- RhCu2I6 (R-3): DFT (LDA) (remark: doubtful: it includes the strain energy of another functional's geometry) E_form -0.5 eV atom⁻¹
- MgGa5 (C2/m): DFT-PBEsol E_form -0.1 eV atom⁻¹
- Zn4AgCu3Li (Imm2): DFT (LDA) (remark: doubtful: it includes the strain energy of another functional's geometry) E_form -0.1 eV atom⁻¹
- BiInAu2Sn (P3m1): r2SCAN+D3(BJ)-ATM E_form 0.0 eV atom⁻¹
- MgCa2PAs (Cmc21): DFT-r2SCAN E_form -1.3 eV atom⁻¹
- ZnSe (R3m): DFT-HSE06 E_form -0.9 eV atom⁻¹; vs expt.: ZnSe (F-43m): formation enthalpy = -163 kJ/mol (298 K)
- Ga2ZnRuSc4 (R-3m): DFT-PBEsol E_form -0.6 eV atom⁻¹
- ReAgKBr6 (P312): DFT-r2SCAN E_form -0.9 eV atom⁻¹
- LiH4PCO3 (P21/c): rVV10 E_form -1.3 eV atom⁻¹
- MnV2GeN (I4/mcm): DFT-PBEsol E_form -0.7 eV atom⁻¹
- RhTaGe (Pnma): PET-MAD-S 1.6 (machine-learned potential) E_form -0.6 eV atom⁻¹
- AgBa2B2S6 (C2/m): TM E_form -1.1 eV atom⁻¹